PET-OMat-S (machine-learned potential) gives GeSi8C (space group R3m) (+1.5% biaxial strain in the (10-10) plane) a volume of 19 Å³/atom.
PBEsol gives InBiO4 (space group Cmcm) a volume of 15 Å³/atom.
PBEsol gives Cd3Zn2Se4Te (space group Imm2, orthorhombic) a volume of 27 Å³/atom.
r2SCAN+D3(BJ) gives Ti2GeAsTe2 (space group P-4m2) a volume of 21 Å³/atom.
PBEsol predicts that ZrTi2Pt3Si3 (space group P3m1, trigonal) (-2% equibiaxial strain in (0001)) has a volume of 17 Å³/atom.
WC predicts that CsRbTeSe (space group P3m1, trigonal) has a volume of 44 Å³/atom.
r²SCAN predicts that AgZnBiO4 (space group I-4, tetragonal) has a volume of 16 Å³/atom.
r²SCAN predicts that Na2PbHgCl6 (space group R3) has a volume of 27 Å³/atom.